1. a-InGaZnO4 (cooling rate 270 K/ps), Zn atom (neighbours O at 1.88, 1.90 and 1.92 Å; nearest metal Ga at 2.80 Å; 2.3 Å from the defect) at an O vacancy (charge +1; the missing O was bonded to 1 In and 3 Zn; nearest metals In at 1.6 Å, Zn at 1.9 Å, Zn at 2.3 Å, Zn at 2.4 Å and Ga at 3.6 Å): LAK on r2SCAN geometries (remark: a learned potential made the glass; this form is never the stable one in HSE06) integrated s spin density within the atom's PAW sphere -0.003 electrons, α minus β p-electron population in the atom's PAW sphere 0.001 electrons, d-orbital spin population in the atom's PAW sphere 0.009 electrons